Formula & System & Functional & Remark & Adsorption energy prior to reaction (negative values indicate binding) [eV] & Reaction energy from separated reactants to separated products [eV] & Energy of reaction with all products still adsorbed, relative to the isolated reactants [eV] & ΔE$_{des}$ (gaseous product) [eV] \\
\hline
α-cristobalite SiO$_2$(101) surface with 4.9 single silanol groups/nm² & reaction O-H* + SnI4 → O-SnI3* + HI (first ligand exchange), calculated in a cell of 1.63 square nanometers & RPBE//r²SCAN+rVV10 & not checked against measurements & 0.36 & 1.03 & 1.03 & 0.00 \\